DFT results

At the r2SCAN meta-GGA level, Ni$_{6}$GeSi$_{2}$ (P-6) shows a mass density of 8.027 g cm⁻³, a mean nearest-neighbour distance of 2.327 Å, a cell length a of 6.373 Å, a c of 2.829 Å and a mean radius of the first coordination shell around the nickel site of 2.461 Å. At the r2SCAN meta-GGA level, Ti$_{2}$N$_{2}$Se (P-3m1) shows a mass density of 5.229 g cm⁻³, a mean nearest-neighbour distance of 2.164 Å, a cell length a of 3.418 Å, a c of 6.363 Å and a ⟨d$_{NN}$⟩ (Ti site, 4-fold coordination) of 2.012 Å. According to GGA-PBEsol, V$_{8}$Cr$_{3}$W (C2/m) has a mass density of 8.151 g cm⁻³, a mean nearest-neighbour distance of 2.492 Å, a cell length a of 8.467 Å, a lattice parameter b of 5.861 Å, a c of 6.486 Å and a β angle of the conventional unit cell of 108.9 degrees. According to r²SCAN+rVV10, Ge$_{2}$SSe$_{3}$ (C2/m) has a mass density of 5.138 g cm⁻³, a mean nearest-neighbour distance of 2.496 Å, a cell length a of 13.66 Å, a lattice parameter b of 3.554 Å, a c of 12.28 Å and a β angle of the conventional unit cell of 116.1 degrees. At the r2SCAN meta-GGA level, Hf$_{3}$VC$_{4}$ (I4/mmm) shows a mass density of 11.30 g cm⁻³, a mean nearest-neighbour distance of 2.239 Å, a cell length a of 4.547 Å, a c of 9.023 Å and a ⟨d$_{NN}$⟩ (V site, 6-fold coordination) of 2.250 Å. At the GGA-PBEsol level, hafnium monosulfide (HfS) (P6$_{3}$/mmc) shows a mass density of 10.61 g cm⁻³, a mean nearest-neighbour distance of 2.586 Å, a cell length a of 3.298 Å, a c of 6.998 Å and a ⟨d$_{NN}$⟩ (Hf site, 6-fold coordination) of 2.586 Å. At the GGA-PBEsol level, ZnSc2InN (P4/mmm) shows a mass density of 5.800 g cm⁻³, a mean nearest-neighbour distance of 2.337 Å, a cell length a of 4.365 Å, a c of 4.269 Å and a ⟨d$_{NN}$⟩ (Zn site, 2-fold coordination) of 2.134 Å. According to r2SCAN meta-GGA, CaMgAgY (F-43m) (+3.6% uniaxial strain parallel to [110]) has a mass density of 4.051 g cm⁻³, a mean nearest-neighbour distance of 3.219 Å, a d$_{min}$(Ag–first shell) of 3.210 Å, a maximum distance from Ag to its first-shell neighbors of 3.320 Å and an average Poisson strain of -0.874 %. At the r2SCAN meta-GGA level, KInSe$_{2}$ (I-4m2) shows a mass density of 4.370 g cm⁻³, a mean nearest-neighbour distance of 2.825 Å, a cell length a of 4.058 Å, a c of 14.40 Å and a ⟨d$_{NN}$⟩ (Se site, 2-fold coordination) of 2.609 Å. At the GGA-PBEsol level, Si$_{3}$GeO$_{8}$ (C2) shows a mass density of 2.668 g cm⁻³, a mean nearest-neighbour distance of 1.633 Å, a cell length a of 7.115 Å, a lattice parameter b of 7.110 Å, a c of 7.011 Å and a β angle of the conventional unit cell of 90.26 degrees. According to r2SCAN meta-GGA, CsTlInNbTe4 (I222) has a mass density of 5.471 g cm⁻³, a mean nearest-neighbour distance of 2.962 Å, a cell length a of 8.251 Å, a lattice parameter b of 8.405 Å, a c of 9.238 Å and an average distance from Tl to its 4 nearest neighbors of 3.453 Å. At the r2SCAN meta-GGA level, lanthanum tantalate (LaTaO$_{4}$) (I4$_{1}$/amd) shows a mass density of 6.419 g cm⁻³, a mean nearest-neighbour distance of 1.949 Å, a cell length a of 7.594 Å, a c of 6.888 Å and a ⟨d$_{NN}$⟩ (Ta site, 4-fold coordination) of 1.849 Å. According to GGA-PBEsol, TbSH (P4/nmm) has a mass density of 7.183 g cm⁻³, a mean nearest-neighbour distance of 2.459 Å, a cell length a of 3.735 Å, a c of 6.363 Å and a ⟨d$_{NN}$⟩ (H site, 8-fold coordination) of 2.475 Å. At the r2SCAN meta-GGA level, AuGaSn (F-43m) shows a mass density of 9.670 g cm⁻³, a mean nearest-neighbour distance of 2.780 Å, a cell length a of 6.421 Å and a ⟨d$_{NN}$⟩ (Au site, 8-fold coordination) of 2.780 Å. At the r2SCAN meta-GGA level, AlIn3S4Se2 (Cm) shows a mass density of 3.704 g cm⁻³, a mean nearest-neighbour distance of 2.396 Å, a cell length a of 12.87 Å, a lattice parameter b of 7.393 Å, a c of 7.170 Å and a β angle of the conventional unit cell of 120.2 degrees. At the r2SCAN meta-GGA level, LiSrCuCl3F3 (P1) (remark: not the ground state) shows a mass density of 3.414 g cm⁻³, a mean nearest-neighbour distance of 2.126 Å, a cell length a of 5.546 Å, a lattice parameter b of 5.592 Å, a c of 5.723 Å and an average distance from F to its 2 nearest neighbors of 2.009 Å. According to r2SCAN meta-GGA, gamma′-Ni3Al (Pm-3m) (+3.6% biaxial strain in the (110) plane) has a mass density of 7.302 g cm⁻³, a mean nearest-neighbour distance of 2.447 Å, a d$_{min}$(Ni–first shell) of 2.447 Å, a maximum distance from Ni to its first-shell neighbors of 2.583 Å and an ε$_{⊥}$ (normal to the (110) plane) of -1.871 %. Experiment gives unstrained Ni3Al (Pm-3m) a density of 7.5 g/cm³. According to r2SCAN meta-GGA, SrGa$_{2}$Se$_{2}$Te$_{2}$ (Cccm) has a mass density of 4.938 g cm⁻³, a mean nearest-neighbour distance of 2.620 Å, a cell length a of 6.570 Å, a lattice parameter b of 11.36 Å, a c of 11.54 Å and a ⟨d$_{NN}$⟩ (Sr site, 8-fold coordination) of 3.397 Å. According to r2SCAN meta-GGA, AlGa$_{3}$P$_{3}$As (Pm) has a mass density of 4.010 g cm⁻³, a mean nearest-neighbour distance of 2.372 Å, a cell length a of 6.402 Å, a lattice parameter b of 3.885 Å, a c of 6.726 Å and a β angle of the conventional unit cell of 90.05 degrees. According to r2SCAN meta-GGA, Sr$_{5}$Mg (P-6m2) has a mass density of 2.479 g cm⁻³, a mean nearest-neighbour distance of 3.956 Å, a cell length a of 4.280 Å, a c of 19.52 Å and a ⟨d$_{NN}$⟩ (Sr site, 12-fold coordination) of 4.233 Å. According to r2SCAN meta-GGA, Ta$_{3}$Ru (Pm-3n) has a mass density of 15.80 g cm⁻³, a mean nearest-neighbour distance of 2.643 Å, a cell length a of 5.135 Å and a ⟨d$_{NN}$⟩ (Ta site, 14-fold coordination) of 2.984 Å. At the r2SCAN meta-GGA level, cubic hafnia (Fm-3m) shows a mass density of 10.80 g cm⁻³, a mean nearest-neighbour distance of 2.190 Å, a cell length a of 5.058 Å and a closest interatomic contact involving hafnium of 2.190 Å. Measurements on it find a density of 10.3 g/cm³ (fluorite, high-temperature phase) and a = 5.1 Å (CaF2 type (C1)). According to rVV10, PbGeS$_{2}$Se$_{2}$ (C2/m) has a mass density of 5.886 g cm⁻³, a mean nearest-neighbour distance of 2.755 Å, a cell length a of 7.070 Å, a lattice parameter b of 3.944 Å, a c of 10.24 Å and a β angle of the conventional unit cell of 97.18 degrees. At the r2SCAN meta-GGA level, Ti$_{2}$WCu (P4/mmm) shows a mass density of 9.390 g cm⁻³, a mean nearest-neighbour distance of 2.697 Å, a cell length a of 3.175 Å, a c of 6.018 Å and a ⟨d$_{NN}$⟩ (Cu site, 14-fold coordination) of 2.888 Å.